[rev-vdW-DF2] palladous bromide (PdBr₂) (C2/c) (remark: not checked against measurements; counts from a falsely ferromagnetic state of an element; has imaginary modes): Δ_fH at T = 298 K, harmonic, referenced to Pd(s) + Br₂(g) at p(Br₂) = 1 bar = -0.484 eV/atom
[optB88-vdW//rev-vdW-DF2] monoclinic MoO2 (P21/c) (remark: not checked against measurements): Δ_fH at T = 298 K, harmonic, referenced to Mo(s) + O₂(g) at p(O₂) = 1 bar = -2.175 eV/atom
[rev-vdW-DF2] dichlorodioxomolybdenum(VI) (MoO₂Cl₂) (Cc) (remark: not checked against measurements; has imaginary modes): ΔfH at 298 K (harmonic) from Mo(s), O₂(g) at 1 bar and Cl₂(g) at 1 bar = -1.579 eV/atom
[rev-vdW-DF2] CdI2-type vanadium(II) iodide (P-3m1) (remark: not checked against measurements; open d shells are described poorly without a U): Δ_fH at T = 298 K, harmonic, referenced to V(s) + I2(g) at p(I2) = 1 bar = -0.714 eV/atom
[optB88-vdW//rev-vdW-DF2] alpha-niobium hemicarbide (Pnma) (remark: not checked against measurements): harmonic formation enthalpy at 298 K = -0.543 eV/atom
[rev-vdW-DF2] cubic cobaltosic oxide (remark: not checked against measurements; open d shells are described poorly without a U): Δ_fH at T = 298 K, harmonic, referenced to Co(s) + O₂(g) at p(O₂) = 1 bar = -1.155 eV/atom
[optB88-vdW//rev-vdW-DF2] Zn₂₂Zr (Fd-3m) (remark: not checked against measurements): harmonic formation enthalpy at 298 K = -0.060 eV/atom
[r²SCAN+rVV10//rev-vdW-DF2] tantalum(V) iodide (TaI₅) (Pnma) (remark: not checked against measurements): Δ_fH at T = 298 K, harmonic, referenced to Ta(s) + I2(g) at p(I2) = 1 bar = -0.845 eV/atom
[r²SCAN+rVV10//rev-vdW-DF2] AlB2-type hafnium diboride (remark: not checked against measurements): harmonic formation enthalpy at 298 K = -1.103 eV/atom
[rev-vdW-DF2] Ni3N (P6322) (remark: not checked against measurements): Δ_fH at T = 298 K, harmonic, referenced to Ni(s) + N₂(g) at p(N₂) = 1 bar = -0.020 eV/atom
[optB88-vdW//rev-vdW-DF2] ditungsten nitride (W₂N) (R-3m) (remark: not checked against measurements): Δ_fH at T = 298 K, harmonic, referenced to W(s) + N₂(g) at p(N₂) = 1 bar = -0.272 eV/atom
[RPBE//rev-vdW-DF2] 3R-zirconium(II) chloride (R3m) (remark: not checked against measurements): Δ_fH at T = 298 K, harmonic, referenced to Zr(s) + Cl₂(g) at p(Cl₂) = 1 bar = -1.537 eV/atom
[RPBE//rev-vdW-DF2] dititanium carbide (Ti₂C) (Fd-3m) (remark: not checked against measurements): harmonic formation enthalpy at 298 K = -0.666 eV/atom
[r²SCAN+rVV10//rev-vdW-DF2] CrB-type NbB (Cmcm) (remark: not checked against measurements): harmonic formation enthalpy at 298 K = -0.875 eV/atom
[rev-vdW-DF2] Mo₃B₂ (P4/mbm) (remark: not checked against measurements): harmonic formation enthalpy at 298 K = -0.398 eV/atom
[r²SCAN+rVV10//rev-vdW-DF2] C49 hafnium disilicide (Cmcm): harmonic formation enthalpy at 298 K = -0.592 eV/atom
[optB88-vdW//rev-vdW-DF2] Ta2O5 (C2/m) (remark: not checked against measurements; has imaginary modes): Δ_fH at T = 298 K, harmonic, referenced to Ta(s) + O₂(g) at p(O₂) = 1 bar = -3.059 eV/atom
[rev-vdW-DF2] dizirconium silicide (Zr₂Si) (I4/mcm): harmonic formation enthalpy at 298 K = -0.783 eV/atom
[rev-vdW-DF2] rhombohedral scandium(III) fluoride (R-3c) (remark: not checked against measurements; has imaginary modes): Δ_fH at T = 298 K, harmonic, referenced to Sc(s) + F₂(g) at p(F₂) = 1 bar = -4.050 eV/atom
[optB88-vdW//rev-vdW-DF2] L12 trinickel silicide: harmonic formation enthalpy at 298 K = -0.387 eV/atom
[rev-vdW-DF2] Ti5Si3 (P63/mcm): harmonic formation enthalpy at 298 K = -0.764 eV/atom
[RPBE//rev-vdW-DF2] anti-rutile dititanium nitride (remark: not checked against measurements): Δ_fH at T = 298 K, harmonic, referenced to Ti(s) + N₂(g) at p(N₂) = 1 bar = -1.182 eV/atom
[optB88-vdW//rev-vdW-DF2] molybdenum diphosphide (MoP₂) (Cmc2₁) (remark: not checked against measurements): harmonic formation enthalpy at 298 K relative to solid Mo and black P = -0.509 eV/atom
[RPBE//rev-vdW-DF2] Rh₂B (Pnma) (remark: not checked against measurements): harmonic formation enthalpy at 298 K = -0.227 eV/atom